## Pt(MeCp)Me3 adsorbed on hydroxylated α-Al2O3(0001), with 15.3 bridging OH per nm², molecularly adsorbed at 0.73 per nm²
r2SCAN+rVV10 results
remark: not checked against measurements
electronic adsorption energy ΔE<sub>ads</sub>, exothermic negative: -0.77 eV

## Si(nPr)(OMe)3 adsorbed on dried amorphous SiO2, with strained, exposed Si and 1.4 free OH per nm², coverage 0.69 per nm², intact
RPBE-D3//r2SCAN+rVV10 results
remark: the same calculation in r2SCAN+rVV10 missed its lab check; one small patch, and a learned potential made the glass; the surface is metastable, as it has a lower form
electronic adsorption energy ΔE<sub>ads</sub>, exothermic negative: -1.55 eV

## ClF<sub>3</sub> on a Si(100)-(2×1) slab whose dimers each hold one OH and one H, with all OH on the same side of the row, molecularly adsorbed at 0.85 per nm²
RPBE-D3//r2SCAN+rVV10 results
remark: not checked against measurements; at best metastable, as a reacted form is lower in r2SCAN+rVV10
electronic adsorption energy ΔE<sub>ads</sub>, exothermic negative: -0.60 eV

## CH2CCHCCH adsorbed on Al-terminated θ-CuAl2(001)
rev-vdW-DF2 results
remark: this method missed its lab check
adsorbate binding energy (negative = attractive): -3.44 eV
formation energy relative to CH<sub>4</sub>(g) and H<sub>2</sub>(g): 5.93 eV

## H2 adsorbed on Ru(0001), with a full layer of H in fcc hollows, coverage 0.99 per nm², intact
vdW-DF2 results
remark: not checked against measurements
electronic adsorption energy ΔE<sub>ads</sub>, exothermic negative: -0.05 eV

## BuNH2 adsorbed on hydroxylated monoclinic HfO2(-111), with 2.3 terminal OH and 2.3 bridging OH per nm², molecularly adsorbed at 0.76 per nm²
rev-vdW-DF2//r2SCAN+rVV10 results
remark: not checked against measurements
electronic adsorption energy ΔE<sub>ads</sub>, exothermic negative: -1.53 eV

## BuNH2 adsorbed on hydroxylated anatase TiO2(001), with 4.7 terminal OH per nm², coverage 0.78 per nm², intact
r2SCAN+rVV10 results
remark: not checked against measurements; the real surface's reconstruction is left out; at best metastable, as a reacted form is lower in r2SCAN+rVV10
electronic adsorption energy ΔE<sub>ads</sub>, exothermic negative: -1.24 eV

## AlF3 adsorbed on Mo(111)
optB88-vdW//rev-vdW-DF2 results
remark: the same calculation in rev-vdW-DF2 missed its lab check
adsorbate binding energy (negative = attractive): -3.20 eV
formation energy w.r.t. Al(s) + HF(g) + H<sub>2</sub>(g): -7.27 eV